Calculated properties

With transition-state theory on ωB97M-V//r2SCAN+rVV10, we obtain for the reaction [CHO2]* + Ru(EtCp)2 → EtCp* + [CHO2]Ru(EtCp) (Ru(EtCp)2 = bis(ethylcyclopentadienyl)ruthenium) at a full inhibitor layer of HCOOH (bound by HCOOH + OH* → CHO2* + H2O; 4.1 per nm²) on amorphous SiO2 with 4.1 OH per 100 Å² of surface (1.45 nm² cell, gas at 10 Pa) (remark: not checked against measurements; from a constrained structure, not a true saddle; one patch of a glass that a learned potential made; the slab has a lower form; with estimated vibrations) an Arrhenius activation energy referenced to the adsorbed state at 250 °C of 3.74 eV, a log10 of the forward rate constant from the adsorbed state (s⁻¹) at 250 °C of -24.9, a log10 of the reverse rate constant in s⁻¹ at 250 °C of 1.6 and a log10 of the reactive sticking coefficient at 250 °C of -35.2.